crystal  space group  case  functional  remark  result
rutile MgF2  -  Ag_i defect  r2SCAN with HSE06 band edges  a lower state may be missing; the guest may have taken a host atom's site; a further charge may be stable  highest stable charge state 2 e; lowest stable defect charge state -1 e
monoclinic ZrO2  P21/c  Tc_Zr defect, charge +2, spin 1/2, about C1 symmetry, nucleus: O with 1 Tc at 1.99 Å and 3 Zr at 2.24 to 2.44 Å, 1.99 Å from the atom with the most spin  r2SCAN on HSE06 geometries  -  ¹⁷O quadrupole coupling constant -5.07 MHz; N↑ − N↓ in the atom's Voronoi cell 0.046 electrons